First-principles data

Within r2SCAN, C1 Ge1 Ta2 in No. 71 is found to have an electronic density of states near the Fermi level (within about 0.2 eV) of 0.245 states/eV per atom and an average Fermi velocity of 5.426 10⁵ m/s.
AlB3N2P2 in P3m1 (-1.2% biaxial strain in the (0001) plane) was studied in PBE+D3(BJ), where its electronic density of states near the Fermi level (within about 0.2 eV) equals 0.162 states/eV per atom and its mean biaxial stress (tension positive) equals -7.878 GPa.